DFT results

Crystal  Space group  System  Method  Remark  Result
AgAuPd₆  P4/mmm  -  PET-MAD-S 1.6 (machine-learned potential)  -  Voigt–Reuss–Hill shear modulus 40.42 GPa; polycrystalline Young's modulus (Hill) 111.3 GPa; elastic tensor component C11 180.3 GPa; elastic tensor component C12 137.0 GPa; elastic tensor component C13 134.4 GPa; elastic tensor component C33 182.6 GPa
ThCs₂Br₆  Fm3̄m  -  DFT (PBEsol)  -  Voigt–Reuss–Hill shear modulus 5.12 GPa; polycrystalline Young's modulus (Hill) 13.18 GPa; elastic tensor component C11 15.48 GPa; elastic tensor component C12 7.64 GPa; elastic tensor component C44 6.13 GPa
Cs4RbAuO2Te  P4/mmm  on the lattice of Cs4RbAuO2Se  r2SCAN meta-GGA  -  Voigt–Reuss–Hill shear modulus 9.20 GPa; polycrystalline Young's modulus (Hill) 24.52 GPa; elastic tensor component C11 42.51 GPa; elastic tensor component C12 10.75 GPa; elastic tensor component C13 15.11 GPa
Cu₂NiCo₃  P4mm  -  EAM (force field)  -  Voigt–Reuss–Hill shear modulus 62.67 GPa; polycrystalline Young's modulus (Hill) 164.8 GPa; elastic tensor component C11 263.4 GPa; elastic tensor component C12 63.31 GPa; elastic tensor component C13 125.0 GPa; elastic tensor component C33 185.2 GPa
CoSrSb  P6₃/mmc  in the SrPdSb lattice  HSE06 hybrid DFT  doubtful  Voigt–Reuss–Hill shear modulus 25.48 GPa; polycrystalline Young's modulus (Hill) 64.84 GPa; elastic tensor component C11 107.6 GPa; elastic tensor component C12 48.67 GPa; elastic tensor component C13 25.33 GPa; elastic tensor component C33 52.22 GPa
SrCa2As2  P-3m1  -  SevenNet-0 (machine-learned potential)  -  Voigt–Reuss–Hill shear modulus 11.91 GPa; polycrystalline Young's modulus (Hill) 31.85 GPa; elastic tensor component C11 48.82 GPa; elastic tensor component C12 29.19 GPa; elastic tensor component C13 26.04 GPa; elastic tensor component C33 38.12 GPa
Cs2CdTiO4  I-4  -  r2SCAN meta-GGA  -  Voigt–Reuss–Hill shear modulus 13.11 GPa; polycrystalline Young's modulus (Hill) 36.07 GPa; elastic tensor component C11 95.84 GPa; elastic tensor component C12 28.48 GPa; elastic tensor component C13 43.26 GPa
Mg2IrZnO6  R3  -  MACE-MPA-0 (machine-learned potential)  -  Voigt–Reuss–Hill shear modulus 34.76 GPa; polycrystalline Young's modulus (Hill) 94.79 GPa; elastic tensor component C11 195.4 GPa; elastic tensor component C12 100.1 GPa; elastic tensor component C13 74.87 GPa; elastic tensor component C33 161.2 GPa
LaRuC2  P41  -  PET-OMAD-S (machine-learned potential)  -  Voigt–Reuss–Hill shear modulus 41.14 GPa; polycrystalline Young's modulus (Hill) 113.8 GPa; E − E(Cmcm) 55.60 meV atom⁻¹; VRH Poisson's ratio 0.383; longitudinal sound speed in the polycrystalline material 5.401 km/s; vt (polycrystal) 2.354 km/s
InHf₂N  R3m  -  PET-OMAD-S (machine-learned potential)  -  Voigt–Reuss–Hill shear modulus 71.69 GPa; polycrystalline Young's modulus (Hill) 183.6 GPa; elastic tensor component C11 234.6 GPa; elastic tensor component C12 77.62 GPa; elastic tensor component C13 101.0 GPa; elastic tensor component C33 229.0 GPa
InGa2Al2P5  C2221  -  SevenNet-l3i5 (machine-learned potential)  -  Voigt–Reuss–Hill shear modulus 38.32 GPa; polycrystalline Young's modulus (Hill) 97.50 GPa; highest phonon frequency at q = 0 for the cell used in the calculation 423.5 cm^-1; configurational energy (I4̄m2 ordering taken as zero) -8.322 meV atom⁻¹; VRH Poisson's ratio 0.272; calculated Vickers hardness (empirical relation) 5.786 GPa
ordered NbW₀.₂Mo₀.₈  P4/mmm  -  PET-OMat-S (machine-learned potential)  -  Voigt–Reuss–Hill shear modulus 56.11 GPa; polycrystalline Young's modulus (Hill) 154.8 GPa; elastic tensor component C11 336.0 GPa; elastic tensor component C12 153.4 GPa; elastic tensor component C13 153.6 GPa; elastic tensor component C33 337.5 GPa